DFT results

bare TiO₂ anatase (101) surface, Si atom (in Cl3Si; bonded to 3 Cl, and to O of the surface) of reacted SiCl4 (split into Cl3Si (on O and Ti) and Cl (on Ti)), coverage = 0.86/nm2 by r2SCAN on r2SCAN+rVV10 geometries (remark: other products may be lower) => Si Bader charge (ground state) 2.98 e, Bader charge of Si with the core hole (hole charge included) 2.61 e, Bader electron gain ΔN of the adsorbate in response to core ionization (overestimates the transferred charge) 0.33
Al transport along the Σ7 symmetric tilt grain boundary of fcc Rh (boundary plane (321), tilt axis [1̄11]) by DFT-PBEsol (remark: the same calculation in r2SCAN missed its lab check) => total activation energy for diffusion along [1̄11] 2.05 eV, total activation energy for diffusion along [14̄5] 2.05 eV, minimum activation energy over directions, referenced to bulk diffusion -1.76 eV, effective boundary activation energy with segregation, Qgb + E_seg, minus the bulk activation energy (lowest-Q direction) -1.95 eV